Simulation summary

Sr2NCl (R-3m, rhombohedral) by hybrid DFT (HSE06) -> computed Eg (direct) 2.92 eV